Computed values

Compound	Symmetry	Method	Remark	Result	measured
alpha-GaN	-	HSE06@PBE	-	theoretical band gap 3.2 eV	band gap 3.4 eV (hexagonal)
hafnium vanadium nitride (Hf2VN3)	P-3m1	WC	doubtful: it includes the strain energy of another functional's geometry	formation energy -1.6 eV/atom	-